compound	space group	functional	result
ordered Mg$_{2.5}$Cd$_{0.5}$Y$_4$Ag	I4/mmm	r2SCAN	mass density 4.569 g/cc; mean nearest-neighbor separation 3.225 Å; unit-cell edge length a 5.296 Å; unit-cell edge length c 30.08 Å; mean nearest-neighbour (NN) distance of magnesium for a coordination number of 8 3.279 Å; mean nearest-neighbour (NN) distance of cadmium for a coordination number of 8 3.263 Å
LaAg$_2$CdIn	P4/mmm	r2SCAN	mass density 7.856 g/cc; mean nearest-neighbor separation 2.905 Å; unit-cell edge length a 4.735 Å; unit-cell edge length c 10.97 Å; mean nearest-neighbour (NN) distance of cadmium for a coordination number of 5 2.736 Å
BaSr2Au3O6	C2/m	r2SCAN	mass density 6.607 g/cc; mean nearest-neighbor separation 2.075 Å; unit-cell edge length a 6.949 Å; lattice parameter b 12.03 Å; unit-cell edge length c 6.442 Å; β (conventional cell) 111.1 deg
PtCo$_3$Al$_4$	Im$\bar{3}$m	r2SCAN	mass density 8.108 g/cc; mean nearest-neighbor separation 2.518 Å; unit-cell edge length a 5.814 Å; mean nearest-neighbour (NN) distance of cobalt for a coordination number of 8 2.518 Å
CuGaTeS	Cc	r2SCAN	mass density 5.377 g/cc; mean nearest-neighbor separation 2.373 Å; unit-cell edge length a 8.023 Å; lattice parameter b 8.026 Å; unit-cell edge length c 6.854 Å; β (conventional cell) 124.9 deg
BaTiP$_2$O$_8$	P$\bar{3}$	r2SCAN	mass density 3.856 g/cc; mean nearest-neighbor separation 1.679 Å; unit-cell edge length a 4.971 Å; unit-cell edge length c 7.549 Å; mean nearest-neighbour (NN) distance of phosphorus for a coordination number of 4 1.532 Å
MgLa$_2$FeSe$_3$S$_3$	R3	PBEsol	mass density 5.428 g/cc; mean nearest-neighbor separation 2.462 Å; unit-cell edge length a 7.019 Å; unit-cell edge length c 14.87 Å; mean nearest-neighbour (NN) distance of sulfur for a coordination number of 2 2.394 Å; mean nearest-neighbour (NN) distance of selenium for a coordination number of 2 2.525 Å
YAgTeSe	P2/m	HSE06	mass density 6.204 g/cc; mean nearest-neighbor separation 2.840 Å; mean nearest-neighbour (NN) distance of selenium for a coordination number of 6 3.008 Å; mean nearest-neighbour (NN) distance of tellurium for a coordination number of 6 3.003 Å
ordered MnCo$_2$Si$_{0.5}$Ge$_{0.5}$	P4/mmm	PBEsol	mass density 8.411 g/cc; mean nearest-neighbor separation 2.418 Å; mean nearest-neighbour (NN) distance of silicon for a coordination number of 8 2.408 Å; mean nearest-neighbour (NN) distance of germanium for a coordination number of 8 2.448 Å
ScInCS	P2/m	r2SCAN	mass density 5.252 g/cc; mean nearest-neighbor separation 2.416 Å; mean nearest-neighbour (NN) distance of scandium for a coordination number of 6 2.539 Å; mean nearest-neighbour (NN) distance of indium for a coordination number of 6 2.541 Å
Al3InGa6P10	P1	HSE06	mass density 3.671 g/cc; mean nearest-neighbor separation 2.371 Å; unit-cell edge length a 6.748 Å; lattice parameter b 6.738 Å; unit-cell edge length c 10.31 Å; mean nearest-neighbour (NN) distance of indium for a coordination number of 4 2.520 Å
Zr$_2$CuAg$_3$Si$_4$	C222	r2SCAN	mass density 6.941 g/cc; mean nearest-neighbor separation 2.486 Å; unit-cell edge length a 5.468 Å; lattice parameter b 10.89 Å; unit-cell edge length c 5.479 Å; mean nearest-neighbour (NN) distance of copper for a coordination number of 8 2.593 Å
LiAgBi$_2$ZrO$_4$Se$_2$	I$\bar{4}$m2	r2SCAN	mass density 7.918 g/cc; mean nearest-neighbor separation 2.415 Å; mean nearest-neighbour (NN) distance of lithium for a coordination number of 8 2.671 Å; mean nearest-neighbour (NN) distance of silver for a coordination number of 8 2.671 Å
Pb4SeTe2S	Cmmm	r2SCAN	mass density 7.823 g/cc; mean nearest-neighbor separation 3.129 Å; unit-cell edge length a 8.949 Å; lattice parameter b 12.66 Å; unit-cell edge length c 4.477 Å; mean nearest-neighbour (NN) distance of tellurium for a coordination number of 6 3.166 Å
MnFe$_5$Sn$_2$	Amm2	PBEsol	mass density 8.970 g/cc; mean nearest-neighbor separation 2.499 Å; unit-cell edge length a 4.244 Å; lattice parameter b 5.369 Å; unit-cell edge length c 9.286 Å; mean nearest-neighbour (NN) distance of manganese for a coordination number of 12 2.643 Å
ordered In$_{0.25}$Al$_{0.625}$Ga$_{0.125}$Te$_{0.25}$Se$_{0.25}$S$_{0.5}$	Cm	HSE06+D3	mass density 3.881 g/cc; mean nearest-neighbor separation 2.454 Å; unit-cell edge length a 34.12 Å; lattice parameter b 3.795 Å; unit-cell edge length c 6.540 Å; β (conventional cell) 99.69 deg